DFT results

Calculations on a 2D form of TaS2 (two layers, turned 180°, S over a hollow) with PBE+D3(BJ) yield a density of electronic states g(E) within roughly 0.2 eV on either side of the Fermi level of 0.737 states/eV per atom and an interlayer binding energy of the bilayer of 0.545 J/m2.